Computed values

When the neutral O vacancy (V_O) (site 2 of 4) in LaYNb2O8 (C2) (24-atom supercell) is calculated with RPBE, the computed width of the largest electronic gap close to EF is 2.535 eV and the computed energy of the lowest unoccupied state relative to the highest occupied state is 0.788 eV. We ran HSEsol on Pb2ZrTiO6 (Pmm2) and found that its computed width of the largest electronic gap close to EF is 3.565 eV and its computed energy of the lowest unoccupied state relative to the highest occupied state is 3.565 eV.